ωB97M-V/SMD//B3LYP-D4 predicts that the third transition state in the aqueous cleavage of the Si-C bond of SiF3-CH3 (a cluster model of a low-k organosilicate) by water (6 further explicit waters, in pure water, associative path; at this point: Si-C breaks and H transfer) has a Wiberg bond order between the central Si and the leaving C of 0.42, a q<sub>IAO</sub>(central Si) of 1.99 e and an IAO charge q(C) of the leaving atom of -0.87 e.

r2SCAN meta-GGA predicts that a defect pair of the oxygen vacancy and a strontium substitutional on lanthanum in rhombohedral LaAlO<sub>3</sub> (net charge +1 e) has an O Bader charge (mean of 2 atoms, 4.2 Å from defect centre) of -1.57 e.